compound & symmetry & theory & result \\
\hline
Ta3Mo & P4/nmm & r²SCAN & electrons per atom (filled shells, Ta 5d) 4.0; band centre from the Fermi level (filled shells, Ta 5d) -1.83 eV; electrons per atom (filled shells, Mo 4d) 5.4; band centre from the Fermi level (filled shells, Mo 4d) -1.93 eV \\
MgIr6P4 & P-6m2 & r²SCAN & electrons per atom (filled shells, Ir 5d) 7.9; band centre from the Fermi level (filled shells, Ir 5d) -3.96 eV; electrons per atom (filled shells, P 3p) 3.5; band centre from the Fermi level (filled shells, P 3p) -6.43 eV \\